According to r2SCAN-D4/SMD//B3LYP-D4, the aqueous cleavage of the Si-C bond of Si(CH2SiH3)2(OH)-CH2SiH3 (a cluster model of SiC or SiCO) by OH⁻ (3 further explicit waters, etchant at 1 mol/L, associative path) (remark: this method missed its lab check; the change with temperature is unreliable) has a log10 of the reaction rate per bond in 1/s from the Eyring equation at 80 °C with 1 M etchant of -6.0.
At the r2SCAN-D4/SMD//B3LYP-D4 level, the aqueous cleavage of the Si-O bond of SiF2-O in the ring SiF2O(SiH2O) (a cluster model of strained SiO2) by HF2⁻ (3 further explicit waters, etchant at 1 mol/L, associative path) (remark: this method missed its lab check; the change with temperature is unreliable) shows a log10 of the reaction rate per bond in 1/s from the Eyring equation at 80 °C with 1 M etchant of 7.3.
According to PBE0-D3(BJ)/SMD//B3LYP-D4, the aqueous cleavage of the Si-C bond of Si(OH)3-CH2NH2 (a cluster model of a low-k film, as made or after a plasma) by HF (3 additional explicit water molecules, 1 M etchant, associative mechanism) (remark: this method missed its lab check; the change with temperature is unreliable) has a log10 of the reaction rate per bond in 1/s from the Eyring equation at 80 °C with 1 M etchant of -4.7.
According to LC-ωPBE-D3(BJ)/SMD//B3LYP-D4, the aqueous oxidation of the Ge-Si bond of GeH2(OH)-SiH3 (a cluster model of SiGe) by peracetic acid (3 further explicit waters, etchant at 1 mol/L, multistep oxidation) (remark: this method missed its lab check; the change with temperature is unreliable; ωB97M-V's barriers for Ge and SiGe are far above those from measured etch rates) has a log10 of the reaction rate per bond in 1/s from the Eyring equation at 80 °C with 1 M etchant of -3.7.